Calculated properties

intermetallic MgBi [P-6m2], ε_biax = +2% in the (0001) plane
functional: LDA
atomic volume: 27 Å³ per atom

HfZrVN3 [Imm2]
functional: MACE-MPA-0 (machine-learned potential)
B_0: 242 GPa

cobalt nickel tin sulfide Co2NiSn2S2 [C2/m], ε_biax = -0.75% in the (001) plane
functional: MACE-MPA-0 (machine-learned potential)
atomic volume: 16 Å³ per atom

Ti2Si3C5 [P3m1], under uniaxial strain of +1% in the [0001] direction, other dimensions fixed
functional: PBEsol
computed band gap E_g: 1.1 eV

Mo2Se3Te [P3m1], ε_biax = +2.4% in the (0001) plane
functional: SevenNet-0+D3(BJ) (machine-learned potential)
energy relative to the unstrained structure: 14.18 meV/atom
mean in-plane stress (negative in compression): 4.319 GPa

ZrTiGeSi3 [C2]
functional: PET-MAD-S 1.6 (machine-learned potential)
atomic volume: 16 Å³ per atom

LaAu [Cmcm]
functional: PBE
E_f: -0.8 eV per atom

CuIn [Pm-3m]
functional: WC
remark: doubtful: it includes the strain energy of another functional's geometry
ΔE (vs. P4/mmm phase): 8.24 meV/atom

intermetallic FeNi2Hg3 [Fd-3m]
functional: PBE
a-axis length: 11.66 Å

intermetallic Li3In2Bi2 [C2/m]
functional: PBE
remark: doubtful: it includes the strain energy of another functional's geometry
E_f: -0.2 eV per atom

Ga6NP5 [C222], ε_biax = +1.2% in the (001) plane
functional: PBE
largest P–ligand distance in the first coordination shell: 2.413 Å
out-of-plane strain normal to (001): -1.030 %

rock-salt GeS [Fm-3m]
functional: PBE
B_0: 64 GPa
experimental value: GeS (alpha-SnS type, Pnma): bulk modulus 40.7 GPa

strontium bismuth niobium oxide Sr2BiNbO6 [P4/mmm]
functional: MACE-MPA-0 (machine-learned potential)
remark: without LO-TO splitting
highest-frequency Γ mode without LO–TO splitting: 681 1/cm

TaTiRu2Rh2Co2 [Pmmm], +2.4% (001) biaxial strain, out-of-plane dimension fixed
functional: optB88-vdW
DOS within ~0.2 eV of E_F: 1.067 states/eV per atom

Ga4Al3N4As3 [Cm]
functional: PBEsol
atomic volume: 15 Å³ per atom

CsBe2BO3F2 [R32]
functional: PBE
static ε_r: 5